Calculated properties

When SnGe3Se4 in C2/m is calculated with r²SCAN, the mean distance from the Se site to its 6 nearest neighbours is 2.868 Å.